NbOSc3 (Pm-3m) | SevenNet-0 (machine-learned potential) | V/N: 17.8 Å³ per atom
BaCaSb (P4/nmm) | DFT (PBEsol) | V/N: 35.6 Å³ per atom
Cd2InLiSeTe3 (Cm) | r2SCAN meta-GGA | V/N: 32.5 Å³ per atom
TiRu3C (Pm-3m) | MACE-MPA-0 (machine-learned potential) | V/N: 13.0 Å³ per atom
LaYRhGe (Amm2) | DFT (PBEsol) | V/N: 23.0 Å³ per atom
ordered In0.5Ga0.5P0.5Sb0.5 (Pmm2), ε_biax = +2% in the (100) plane | MS0 | V/N: 28.1 Å³ per atom
NbAuLi (Cmme) | DFT (PBEsol) | V/N: 16.5 Å³ per atom
IrRu (Pm-3m) | vdW-DF2 (remark: doubtful) | V/N: 16.1 Å³ per atom